Simulation summary

Compound, Symmetry, System, Functional, Remark, Result
Si(100)-2×1 surface with one OH and one H per dimer and all OH groups aligned on one side of the row, -, "reaction O-H* + InMe3 → O-InMe2* + CH4 (first ligand exchange), in-plane supercell area of 1.18 nm²", transition-state theory on r²SCAN+rVV10, this method missed its lab check on barriers, log10 of the reaction rate per free site (s⁻¹) from the gas phase at 1 Torr and 200 °C 4.1; log10 of the reaction rate per free site (s⁻¹) from the gas phase at 1 Torr and 300 °C 3.5; log10 of the reaction rate per free site (s⁻¹) from the gas phase at 1 Torr and 400 °C 3.1; base-10 logarithm of the forward reaction rate constant (s⁻¹) from the adsorbed complex at 100 °C 6.8; base-10 logarithm of the forward reaction rate constant (s⁻¹) from the adsorbed complex at 200 °C 8.3; base-10 logarithm of the forward reaction rate constant (s⁻¹) from the adsorbed complex at 300 °C 9.3
Lu4NiGa12, "Im-3m, No. 229", geometry optimized at the r²SCAN level, PBEsol + Boltzmann transport with a constant mean free path, the same calculation in r2SCAN missed its lab check; the mean Hall coefficient's sign depends on the scattering that is assumed, low-field ordinary Hall constant at 295 K (positive if hole-like) -1.59 ×10⁻¹⁰ m³/C
reaction Co(iPr-dad)2(g) + 2/3 Si3H8(g) → CoSi2(s) + 8/3 CH3CCH(g) + 2 CH3CN(g) + C2H4(g) + 2 HCN(g) + 22/3 H2(g), -, "iPr-dad: 1,4-diisopropyl-1,4-diazabutadiene", rev-vdW-DF2, "this method missed its lab check, putting depositions too far uphill", "electronic energy of reaction 10.55 eV; Gibbs reaction energy at 200 °C, all gases at 1 bar each -0.49 eV; Gibbs reaction energy at 300 °C, all gases at 1 bar each -2.42 eV; Gibbs reaction energy at 400 °C, all gases at 1 bar each -4.36 eV"
the gas-phase dissociation SnI2 → SnI + I, -, -, CCSD(T)//ωB97X-D3(BJ), not checked against measurements, energy required to break the bond at T = 0 K 2.56 eV